Simulation summary

According to DFT (PBE), a (110)-oriented surface of intermetallic LiMgHf2Al2 (space group P-4m2) has an E_surf of 1.25 J m-2.

At the r²SCAN+rVV10 level, the (10-11) surface of LuAuIn (space group P-62m) shows an E_surf of 1.46 J m-2.

At the DFT (r2SCAN) level, a (210)-oriented surface of AsO5Ta (space group Pnma) shows an E_surf of 1.06 J m-2.

At the r²SCAN+rVV10 level, a (10-14)-oriented surface of lead cadmium bromide (PbCdBr3) (space group R-3) (remark: perhaps lowered by a distortion) shows an E_surf of 0.11 J m-2.

According to DFT (r2SCAN), a (100)-oriented surface of barium copper nickel nitride (Ba2CuNiN2) (space group P-1) has an E_surf of 0.67 J m-2.

According to DFT (r2SCAN), a (110)-oriented surface of Heusler LuNi2Sn (NM calculation) has an E_surf of 1.27 J m-2.

According to r²SCAN+rVV10, a (0001)-oriented surface of cesium copper oxide (CsCu3O2) (space group P-3m1) has an E_surf of 0.39 J m-2.

At the r²SCAN+rVV10 level, the (110) surface of zinc-blende GaSb (space group F-43m) shows an E_surf of 0.69 J m-2.

At the DFT (r2SCAN) level, a (210)-oriented surface of B2 CuPd shows an E_surf of 1.85 J m-2.

According to r²SCAN+rVV10, a (110)-oriented surface of thallium cadmium oxide (Tl2Cd2O3) (space group C2/m) (remark: perhaps lowered by a distortion) has an E_surf of 0.51 J m-2.

According to r²SCAN+rVV10, a (331)-oriented surface of gallium arsenide (GaAs) (remark: may be polar) has an E_surf of 1.12 J m-2. As measured, GaAs (F-43m) has a surface energy of 0.73 J/m² (single crystal, (110) face, indentation bend fracture).

According to r²SCAN+rVV10, the (310) surface of Pd3ThSe4 (space group Pm-3n) has an E_surf of 0.89 J m-2.

At the r²SCAN+rVV10 level, a (001)-oriented surface of potassium nickel germanide (KNiGe) (space group P4/nmm) (NM calculation) shows an E_surf of 0.14 J m-2.

According to DFT (r2SCAN), the (10-1) surface of Ba2AuAl (space group P21/m) has an E_surf of 0.52 J m-2.

At the DFT (r2SCAN) level, the (100) surface of Mg2Ni6B (space group Fm-3m) shows an E_surf of 2.14 J m-2.

At the DFT (r2SCAN) level, a (112)-oriented surface of strontium nickel silicide (SrNiSi3) (space group I4mm) (NM calculation) shows an E_surf of 0.99 J m-2.

At the r²SCAN+rVV10 level, a (010)-oriented surface of O5PbSi2 (space group Pmn2_1) shows an E_surf of 0.33 J m-2.

According to DFT (r2SCAN), the (13-3) surface of MgAu8 (space group C2/m) has an E_surf of 0.97 J m-2.

According to r²SCAN+rVV10, a (11-20)-oriented surface of radium gold arsenide (RaAuAs) (space group P-6m2) has an E_surf of 0.79 J m-2.

At the DFT (PBE) level, a (12-30)-oriented surface of potassium molybdenum selenide (KMo3Se3) (space group P6_3/m) (remark: perhaps lowered by a distortion) shows an E_surf of 0.17 J m-2.

At the r²SCAN+rVV10 level, a (001)-oriented surface of intermetallic Ba2Zn (space group I4/mmm) shows an E_surf of 0.33 J m-2.

At the r²SCAN+rVV10 level, the (110) surface of LiAgO2 (space group I4122) (another cut) (remark: may be polar) shows an E_surf of 1.56 J m-2.

According to DFT (r2SCAN), the (100) surface of ThTe (space group Pm-3m) has an E_surf of 1.01 J m-2.

At the DFT (r2SCAN) level, the (0001) surface of La2Os2Br (space group P-6m2) (another cut) shows an E_surf of 0.42 J m-2.

At the r²SCAN+rVV10 level, a (111)-oriented surface of tin sulfide (SnS2) (space group Fd-3m) shows an E_surf of 0.52 J m-2.

According to r²SCAN+rVV10, a (100)-oriented surface of intermetallic La4Lu (space group I4/m) has an E_surf of 1.06 J m-2.

At the r²SCAN+rVV10 level, a (10-1)-oriented surface of Ge2S2SeTe (space group P1) shows an E_surf of 0.48 J m-2.

According to DFT (PBE), a (110)-oriented surface of intermetallic CaScAg2 (space group Fm-3m) has an E_surf of 0.74 J m-2.

At the DFT (r2SCAN) level, a (210)-oriented surface of double perovskite Ba2O6SbSc shows an E_surf of 1.40 J m-2.

According to DFT (r2SCAN), a (111)-oriented surface of cubic F2Sr has an E_surf of 0.44 J m-2. Measurements on it find a surface energy of 0.356 J/m² (single crystal, (111) face, cleavage).

According to r²SCAN+rVV10, a (331)-oriented surface of intermetallic Li2PdGa (space group F-43m) has an E_surf of 1.07 J m-2.

At the r²SCAN+rVV10 level, a (100)-oriented surface of bismuth nickel selenide (BiNiSe) (space group P2_13) shows an E_surf of 0.71 J m-2.